1. PbScBa₂O₆ (Fm3̄m, #225), neutral scandium on the barium site, 30-atom cell, from the pure elements: r²SCAN+rVV10 energy of formation -1.87 eV
2. ScNaAs₂O₇ (C2, #5): rMS-RPBEl calculated largest E_g near the Fermi energy 4.485 eV, calculated HOMO-LUMO energy gap ΔE_HL 4.485 eV
3. Te₂As₂Se (R3̄m, #166): HSE06+D3 calculated energy gap 0.78 eV [measured: Te2As2Se (amorphous): optical gap 1.2 eV (absorption gap extrapolated to 0 K)]
4. Al₄Nb₂Y (I4/mmm, #139), neutral yttrium on the aluminum site, 28-atom cell, from the pure elements: GGA-PBEsol energy of formation 2.23 eV